Calculations on the reaction Ru(CH3NC(CH2)NCH3)(Me-amd)* → Ru(Me-amd)* + CH3NC(CH2)NCH3* on Ru(10-11) (Me-amd: N,N'-dimethylacetamidinate) with RPBE//rev-vdW-DF2 (remark: this method puts whole depositions too far uphill) yield a reaction energy (each species adsorbed separately) of 0.27 eV.
Calculations on the reaction C4H11OSi* + H2 → SiMe3(OMe) + H* at a full inhibitor layer of methoxytrimethylsilane (bound by SiMe3(OMe) → SiC4H11O* + ½ H2; 2.6 per nm²) on pristine Mo(110) (1.54 nm² cell) with rev-vdW-DF2//r2SCAN+rVV10 (remark: r2SCAN+rVV10 missed its lab check on layers' densities and losses) yield a reaction energy (from the separated reactants to the adsorbed products) of -0.40 eV, a reaction energy (from the separated reactants to the separated products) of 0.34 eV and a desorption energy of the gaseous product of 0.74 eV.